First-principles data

Calculations on SnCu2K2Te4 (Fmm2) with r2SCAN+rVV10 yield a net spin moment of 0.0 Bohr magnetons per atom.
With r2SCAN+rVV10, we obtain for rubidium hafnium chloride (Rb2HfCl6) (P-3m1) a net spin moment of 0.0 Bohr magnetons per atom.
Calculations on SrPd2In2 (P4/nmm) with GGA-PBEsol yield a net spin moment of 0.0 Bohr magnetons per atom.
Calculations on Ga2ZrCl6 (Fm-3m) with r2SCAN+D4 yield a net spin moment of 0.0 Bohr magnetons per atom.
With optB86b-vdW, we obtain for indium(I) chloride (InCl) (Fm-3m) a net spin moment of 0.0 Bohr magnetons per atom.
With r²SCAN, we obtain for Ir6GeP2 (P-3m1) a net spin moment of 0.0 Bohr magnetons per atom.
With r²SCAN, we obtain for lutetium carbodiimide (Lu2(CN2)3) (R-3c) a net spin moment of 0.0 Bohr magnetons per atom.
Calculations on CuRbTeS3 (P21/m) with r²SCAN yield a net spin moment of 0.0 Bohr magnetons per atom.